DFT (LDA) gives Mg5Y [Cmmm] a lowest q = 0 optical phonon frequency ν_opt (minus sign if imaginary) of 146.7 1/cm.

PET-OMat-S (machine-learned potential) gives V2PtSi2 [Immm] (with the lattice vectors of V2NiSi2) a lowest q = 0 optical phonon frequency ν_opt (minus sign if imaginary) of 131.3 1/cm.

DFT (PBEsol) predicts that KNbTe2 [P-6m2] has a lowest q = 0 optical phonon frequency ν_opt (minus sign if imaginary) of 88.84 1/cm.

DFT (r2SCAN) gives Hf8Pd [I4/mmm] (under an applied pressure of 3 GPa) a lowest q = 0 optical phonon frequency ν_opt (minus sign if imaginary) of -59.54 1/cm.